Calculated properties

| Crystal | Symmetry | Method | Result |
|---|---|---|---|
| In3 La3 Ni2 | C2/m | DFT (r2SCAN) | 11 component of the elastic stiffness tensor in Voigt notation 93.1 GPa; 12 component of the elastic stiffness tensor in Voigt notation 57.3 GPa; 13 component of the elastic stiffness tensor in Voigt notation 19.7 GPa; 22 component of the elastic stiffness tensor in Voigt notation 102 GPa; 23 component of the elastic stiffness tensor in Voigt notation 48.4 GPa; 33 component of the elastic stiffness tensor in Voigt notation 109 GPa |
| O6 Pb1 Ti2 | C2/m | DFT (r2SCAN) | 46 component of the elastic stiffness tensor in Voigt notation 5.7 GPa |
| Sn2SeS3 | P-1 | r2SCAN+rVV10 | 24 component of the elastic stiffness tensor in Voigt notation 1.9 GPa; 25 component of the elastic stiffness tensor in Voigt notation 0.5 GPa; 26 component of the elastic stiffness tensor in Voigt notation 26.1 GPa; 34 component of the elastic stiffness tensor in Voigt notation 5.5 GPa; 35 component of the elastic stiffness tensor in Voigt notation -18.1 GPa; 36 component of the elastic stiffness tensor in Voigt notation 4.9 GPa |
| Ba1 Cu1 | P6_3/mmc | r2SCAN+rVV10 | 11 component of the elastic stiffness tensor in Voigt notation 41.3 GPa; 12 component of the elastic stiffness tensor in Voigt notation 14.5 GPa; 13 component of the elastic stiffness tensor in Voigt notation 8.9 GPa; 33 component of the elastic stiffness tensor in Voigt notation 26.3 GPa; 44 component of the elastic stiffness tensor in Voigt notation 3.1 GPa |
| CoCu2Al3 | P4/mmm | DFT (r2SCAN) | 11 component of the elastic stiffness tensor in Voigt notation 217 GPa; 12 component of the elastic stiffness tensor in Voigt notation 120 GPa; 13 component of the elastic stiffness tensor in Voigt notation 119 GPa; 33 component of the elastic stiffness tensor in Voigt notation 201 GPa; 44 component of the elastic stiffness tensor in Voigt notation 125 GPa; 66 component of the elastic stiffness tensor in Voigt notation 127 GPa |
| Fe1 Rh1 V6 | Cmmm | DFT (r2SCAN) | 11 component of the elastic stiffness tensor in Voigt notation 307 GPa; 12 component of the elastic stiffness tensor in Voigt notation 102 GPa; 13 component of the elastic stiffness tensor in Voigt notation 101 GPa; 22 component of the elastic stiffness tensor in Voigt notation 272 GPa; 23 component of the elastic stiffness tensor in Voigt notation 158 GPa; 33 component of the elastic stiffness tensor in Voigt notation 267 GPa |
| Dy1 Ge2 Ru2 | I4/mmm | DFT (r2SCAN) | 11 component of the elastic stiffness tensor in Voigt notation 239 GPa; 12 component of the elastic stiffness tensor in Voigt notation 117 GPa; 13 component of the elastic stiffness tensor in Voigt notation 103 GPa; 33 component of the elastic stiffness tensor in Voigt notation 225 GPa; 44 component of the elastic stiffness tensor in Voigt notation 57.8 GPa; 66 component of the elastic stiffness tensor in Voigt notation 93.8 GPa |
| Cs2PbO3 | Cmcm | DFT (r2SCAN) | 44 component of the elastic stiffness tensor in Voigt notation 24.1 GPa; 55 component of the elastic stiffness tensor in Voigt notation 1.9 GPa; 66 component of the elastic stiffness tensor in Voigt notation 12.1 GPa |